Computed values

[GGA-PBE] α-cristobalite germanium dioxide (0 0 1) (space group No. 92), 11.0 Å thin film: surface energy = 1.4 J/m²
[GGA-PBE] ScZn3 (space group No. 194): mean atomic volume = 17 Å3/atom
[PBE+D3(BJ)] Hf2ZrS6 (space group No. 162), ultrathin sheet, 1-layer: calculated E_gap = 1.2 eV
[optB88-vdW] Pt2SSe3 (space group P3m1), Br substituting for Se (site 1 of 3), 1 in 12 (remark: doubtful: it includes the strain energy of another functional's geometry): ΔE_sub = 0.0 eV
[HSE06@PBE] SiGe2C5 (space group No. 121): calculated E_gap = 2.0 eV
[PET-OMat-S (machine-learned potential)] NiPdSi (space group F-43m), (110) surface, 9.8 Å film: surface energy = 1.3 J/m²
[vdW-DF-cx] InGaSe2 (space group P-3m1), Fe substituting for Ga, under -1.2% of biaxial strain in the (0001) plane, 12.5% Fe: calculated energy gap between occupied and unoccupied states = 0.000 eV
[GGA-PBE] CoNiB (0 1 0) (space group No. 46), 7.5 Å thin film: magnetic moment per atom = 0.3 μB per atom
[GGA-PBEsol] PbSiGe2 (space group P3m1), (11-20) surface, 6.3 Å film: electronic DOS g(EF) = 0.520 states/eV per atom
[LDA] MnFeNi2 (space group No. 123), nickel-site copper, doped with 12.5% copper: N(E) within ~0.4 eV of EF = 1.061 states/eV per atom, near-EF spin polarization = -25.92 %, total spin magnetic moment of the cell = 28.67 μ_B, maximum atom-resolved spin moment = 3.165 μ_B
[GGA-PBEsol] ScInGa2O6 (space group P-3m1): single-crystal elastic constant C13 = 141.9 GPa, single-crystal elastic constant C33 = 277.9 GPa, single-crystal elastic constant C44 = 99.04 GPa
[optB88-vdW] niobium dioxide (NbO2), ultrathin sheet (remark: doubtful): N(E) within ~0.4 eV of EF = 0.593 states/eV per atom
[GGA-PBEsol] Sc3Al2InN6 (space group Cm): mean atomic volume = 11 Å3/atom
[GGA-PBE] ordered PbS0.8Se0.2 (space group No. 12), neutral copper interstitial, supercell size: 30 atoms, reference: pure elements (remark: doubtful: it includes the strain energy of another functional's geometry): energy of formation = 1.6 eV
[GGA-PBE] ordered AlP0.25As0.75 (space group No. 25): direction-averaged optical dielectric constant = 9.202, static refractive index n(0) averaged over directions = 3.033
[LDA] ordered SnSe0.5S1.5, neutral vacant sulfur site in a sheet, 36-atom simulation cell: calculated energy gap between occupied and unoccupied states = 0.361 eV
[GGA-PBE] K4Na4SiGe3As8 (space group No. 5): hole conductivity effective mass (directional harmonic mean) = 1.434 m0, alloy formation enthalpy from the Ima2 parent compounds KNaGeAs2 and KNaSiAs2 = 0.547 meV per atom
[GGA-PBE] tetragonal tungsten disilicide: N(E) within ~0.2 eV of EF = 0.082 states/eV per atom
[GGA-PBEsol] CuAuSn (space group No. 139): mean atomic volume = 18 Å3/atom
[r²SCAN] FeB-type titanium monosilicide (1 0 0), 6.5 Å thin film (remark: doubtful: it includes the strain energy of another functional's geometry): surface energy = 2.4 J/m²
[GGA-PBE] ordered Hf0.5Ti0.5Si2 (0 1 0) (space group No. 38), 7.2 Å thin film: N(E) within ~0.2 eV of EF = 0.718 states/eV per atom
[GGA-PBEsol] GeSiCSn (space group P3m1), (11-20) surface, 5.6 Å film: N(E) within ~0.2 eV of EF = 0.326 states/eV per atom
[MACE-MPA-0 (machine-learned potential)] HfZr3CN3 (space group No. 160), neutral vacant hafnium site, supercell size: 32 atoms, reference: pure elements: energy of formation = 3.5 eV
[GGA-PBEsol] RuIr (space group No. 187): mean atomic volume = 14 Å3/atom